Calculated properties

Calculations on Mg₃Cd₃Zn₂S₈ (C2/m, no. 12) (P = 4.5 GPa) with vdW-DF-cx (remark: doubtful) yield a CBM effective mass of 0.27 m₀.
Calculations on ordered W₀.₂₅Mo₀.₇₅S₂ (Pmm2, no. 25) (+0.8% (001) biaxial strain) with PBE+D3(BJ) (remark: doubtful) yield a CBM effective mass of 0.69 m₀.
With GLLB-SC, we obtain for ordered Sn₀.₅Ge₀.₅N (Ima2, no. 46) (-2.25% (001) biaxial strain) a CBM effective mass of 0.28 m₀.
With DFT-PBE, we obtain for a two-dimensional (2D) nanosheet of germanium monosulfide (in the GeSe lattice) a CBM effective mass of 0.31 m₀.
With GFN1-xTB (tight binding), we obtain for W3MoSSe7 (P3m1) (-1% biaxial strain in the (0001) plane) (remark: doubtful: it relaxed to a cell whose proportions differ from the given one's by over 8%) a CBM effective mass of 0.62 m₀.
Calculations on CaC2-type barium peroxide with PBE+D3 yield a CBM effective mass of 0.56 m₀.
Calculations on magnesium silicon nitride (R3m, no. 160) ((0001) biaxial strain, ε∥ = +3%, ε⊥ = 0) with AM05 yield a CBM effective mass of 0.23 m₀.
Calculations on Mg₃H₄O₅ (P3̄m1, no. 164) (+2% [11̄00] uniaxial strain) with r²SCAN+rVV10 yield a CBM effective mass of 0.45 m₀.
With RPBE, we obtain for a two-dimensional (2D) nanosheet of molybdenum disulfide a CBM effective mass of 0.45 m₀.
Calculations on Cs2NaAlCl6 (Fm-3m) with DFT-PBE yield a CBM effective mass of 0.43 m₀.
Calculations on Sn₃GeSi₂N₈ (Pm, no. 6) with DFT-PBE yield a CBM effective mass of 0.22 m₀.
Calculations on TlO₄Cl (F4̄3m, no. 216) (+0.75% (110) biaxial strain) with DFT-r2SCAN (remark: doubtful) yield a CBM effective mass of 0.80 m₀.
Calculations on ZrHfO4 (P-4m2) (at 12 GPa) with DFT (LDA) yield a CBM effective mass of 0.77 m₀.
Calculations on ordered GaSe₀.₇₅S₀.₂₅ (P3m1, no. 156) (strained +2.4% in shear between [112̄0] and [0001]) with rev-vdW-DF2 yield a CBM effective mass of 0.13 m₀.
With GFN1-xTB (tight binding), we obtain for titanium dioxide (Fd3̄m, no. 227) a CBM effective mass of 1.76 m₀. In experiments on TiO2 (anatase, I41/amd), the electron mass is 1 m_e (approximate).
Calculations on ordered W₀.₅Mo₀.₅O₃ (P4cc, no. 103) with DFT (LDA) (remark: doubtful) yield a CBM effective mass of 0.23 m₀.